{"compound": "YB₃C₃", "space_group": "Pmma", "method": "r²SCAN", "D_calc [g/cm3]": 3.50, "E_hull (compound itself excluded from the hull) [meV/atom]": 139, "E_coh per atom [eV/atom]": 6.79, "electronic density of states at the Fermi level N(EF) [per eV per atom]": 0.10}
{"compound": "Gd2CuTiO6", "space_group": "Pmc21", "method": "r2SCAN+U", "D_calc [g/cm3]": 6.56, "E_hull (compound itself excluded from the hull) [meV/atom]": 37}
{"compound": "Be2GaC", "space_group": "P-3m1", "method": "r²SCAN", "D_calc [g/cm3]": 4.23, "E_coh per atom [eV/atom]": 4.67, "electronic density of states at the Fermi level N(EF) [per eV per atom]": 0.098}
{"compound": "Ca3Al2O6", "space_group": "I4/mmm", "experimental value": "Ca3Al2O6 (cubic, Pa-3): density 3.04 g/cm³ (298 K)", "method": "r2SCAN+rVV10", "D_calc [g/cm3]": 3.58, "E_hull (compound itself excluded from the hull) [meV/atom]": 39, "E_coh per atom [eV/atom]": 6.15}
{"compound": "AgMg₂B₂", "space_group": "R-3m", "method": "r2SCAN+rVV10", "D_calc [g/cm3]": 4.52, "E_hull (compound itself excluded from the hull) [meV/atom]": 62, "E_coh per atom [eV/atom]": 4.01, "electronic density of states at the Fermi level N(EF) [per eV per atom]": 0.29}
{"compound": "Ge₂TeI₂", "space_group": "R-3m", "method": "r2SCAN+D4", "D_calc [g/cm3]": 5.44, "E_hull (compound itself excluded from the hull) [meV/atom]": 38}
{"compound": "Ta11Al4", "space_group": "P42/mnm", "method": "r²SCAN", "D_calc [g/cm3]": 13.42, "E_hull (compound itself excluded from the hull) [meV/atom]": 43, "E_coh per atom [eV/atom]": 6.99, "electronic density of states at the Fermi level N(EF) [per eV per atom]": 0.89}
{"compound": "AlBe₂CuTe₄", "space_group": "I-42m", "method": "r2SCAN+rVV10", "D_calc [g/cm3]": 5.18, "E_hull (compound itself excluded from the hull) [meV/atom]": 17, "E_coh per atom [eV/atom]": 3.61}